| crystal | symmetry | method | nearest neighbours (Cu–Te) [Å] | nearest neighbours (Zr–Te) [Å] | nearest neighbours (Ba–Te) [Å] |
|---|---|---|---|---|---|
| Ba2CuZrTe5 | Cmc2_1 | r²SCAN+rVV10 | 2.58 | 2.89 | 3.37 |